Simulation summary

Calculations on the (100) surface of Pd$_{2}$GeSi (space group Pmn2$_{1}$) (6.9 Å film) with DFT (PBE) (remark: doubtful: it includes the strain energy of another functional's geometry) yield a surface energy of 1.21 J/m².
With MACE-MPA-0 (machine-learned potential), we obtain for the (110) surface of TaVWSi$_{6}$ (space group I4mm) (6.8 Å film) a surface energy of 1.75 J/m².
With DFT (PBEsol), we obtain for the (10$\bar{1}$1) surface of rhombohedral Bi (space group R$\bar{3}$m) (7.6 Å film) (remark: doubtful: it includes the strain energy of another functional's geometry) a surface energy of 0.42 J/m². When Bi (phase not stated) is measured, the mean surface energy is 0.55 J/m² (523 K).
With DFT (PBEsol), we obtain for the (010) surface of Al$_{2}$AsSb (space group Cm) (13.2 Å film) a surface energy of 0.65 J/m².
Calculations on the (11$\bar{2}$0) surface of Ga$_{2}$AlBAs$_{4}$ (space group P3m1) (5.8 Å film) with DFT (r2SCAN) (remark: doubtful: it includes the strain energy of another functional's geometry) yield a surface energy of 0.60 J/m².
With DFT (PBEsol), we obtain for the (110) surface of W (space group Im$\bar{3}$m) (8.9 Å film) a surface energy of 3.60 J/m². In experiments on W (Im-3m), the mean surface energy is 2.8 J/m² (solid-vapor surface).
Calculations on the (110) surface of TiSiGe (space group F222) (6.3 Å film) with DFT (PBE) (remark: doubtful: it includes the strain energy of another functional's geometry) yield a surface energy of 1.62 J/m².
With MACE-MPA-0 (machine-learned potential), we obtain for the (010) surface of GaAlSb$_{2}$ (space group Cm) (5.5 Å film) a surface energy of 0.16 J/m².
Calculations on the (11$\bar{2}$0) surface of PTaC$_{2}$ (space group R3m) (12.1 Å film) with r2SCAN+SOC (remark: doubtful: it includes the strain energy of another functional's geometry) yield a surface energy of 0.88 J/m².
With DFT (LDA), we obtain for the (10-10) surface of hcp Ag (space group P63/mmc) (12.4 Å film) (remark: doubtful: it includes the strain energy of another functional's geometry) a surface energy of 1.18 J/m². As measured, Ag (Fm-3m) has a mean surface energy of 1.14 J/m² (crystal-vapor).
With PW91, we obtain for the (110) surface of PbBi (space group P4/mmm) (12.5 Å film) (remark: doubtful: it includes the strain energy of another functional's geometry) a surface energy of 0.32 J/m².
Calculations on the (110) surface of YPbPSe (space group P4/mmm) (5.9 Å film) with PET-OMAD-S (machine-learned potential) yield a surface energy of 0.40 J/m².
Calculations on the (110) surface of tetragonal SiS$_{2}$ (5.7 Å film) with SevenNet-0 (machine-learned potential) yield a surface energy of 0.52 J/m².
Calculations on the (101) surface of phi-AgIn$_{2}$ (6.6 Å film) with DFT (PBE) yield a surface energy of 0.47 J/m².
Calculations on the (010) surface of TaNb (space group Cmmm) (4.6 Å film) with DFT (r2SCAN) yield a surface energy of 2.42 J/m².
Calculations on the (11$\bar{2}$0) surface of CaFI (space group P6$_{3}$/mmc) (11.0 Å film) with DFT (PBE) yield a surface energy of 0.12 J/m².
With PET-OMat-S (machine-learned potential), we obtain for the (111) surface of L12 Pt$_{3}$Fe (4.5 Å film) (remark: not the ground state) a surface energy of 1.56 J/m².
With SevenNet-0 (machine-learned potential), we obtain for the (010) surface of Hf$_{3}$O$_{8}$ (space group Cmmm) (16.8 Å film) a surface energy of 0.82 J/m².
With PBE+D3(BJ), we obtain for the (11-20) surface of CsICl2 (space group R-3m) (15.0 Å film) (remark: doubtful: it includes the strain energy of another functional's geometry) a surface energy of 0.17 J/m².
With DFT (PBEsol), we obtain for the (010) surface of Ga2AlSbAs2 (space group Imm2) (8.3 Å film) a surface energy of 0.63 J/m².
With DFT (PBE), we obtain for the (11$\bar{2}$0) surface of PtNiAl$_{3}$ (space group P3m1) (6.2 Å film) a surface energy of 1.48 J/m².
Calculations on the (10$\bar{1}$1) surface of NiAl (space group P6/mmm) (4.8 Å film) with MACE-MPA-0 (machine-learned potential) yield a surface energy of 1.99 J/m².
With RPBE, we obtain for the (0001) surface of alpha-quartz SiO$_{2}$ (10.9 Å film) (remark: doubtful: it includes the strain energy of another functional's geometry) a surface energy of 2.16 J/m². Measurements on SiO2 (quartz, P3121) find a mean surface energy of 0.78 J/m² (powder).
Calculations on the (001) surface of eta-AuSn$_{4}$ (space group Ccce) (13.0 Å film) with MACE-MPA-0 (machine-learned potential) yield a surface energy of 0.38 J/m².